Calculated properties

| Formula | Space group | System | Method | Result |
|---|---|---|---|---|
| Hf2AgNi | Amm2 | - | MS0 | density of states within about 0.2 eV of the Fermi level 1.000 states/eV per atom; mean Fermi velocity 2.449 10⁵ m/s |
| NiAs-type niobium monosulfide | - | -3% biaxial strain parallel to (10-10) | HISS | density of states within about 0.2 eV of the Fermi level 0.472 states/eV per atom; mean Fermi velocity 7.481 10⁵ m/s; energy relative to the unstrained cell 33.64 meV/atom; mean in-plane stress, positive in tension -11.75 GPa |
| MoRu | #51 | - | PBEsol | density of states within about 0.2 eV of the Fermi level 1.222 states/eV per atom; mean Fermi velocity 3.604 10⁵ m/s |
| Sc₂Ni₂Ge | #71 | +1% biaxial strain parallel to (010) | LDA | density of states within about 0.2 eV of the Fermi level 0.698 states/eV per atom; energy relative to the unstrained cell 2.139 meV/atom; mean in-plane stress, positive in tension 2.351 GPa |